Crystal & Theory & Work of separation [J/m²] & Shortest distance across [Å] & Interface dipole [eV] \\
\hline
P42/nmc ZrO2(100) on I-4 Cu2ZnSnS4(100) & r2SCAN+rVV10 & 0.491 & 1.67 & -1.32 \\